DFT-PBEsol run on Q³ α-cristobalite SiO2(101) surface (4.9 SiOH nm⁻²), band of the antisymmetric deformation of CH3 bonded to Hf (mixed with the bend of CH bonded to two C and Hf; 2 modes per cell) at the reacting site after the step O-H* + Hf(MeCp)2Me(OMe) → O-Hf(MeCp)Me(OMe)* + MeCpH, 1.6 nm² surface cell (remark: not checked against measurements; the product may have lower forms; rough, from few k-points) finished: in-plane infrared intensity Ix + Iy per cell = 6.7 km/mol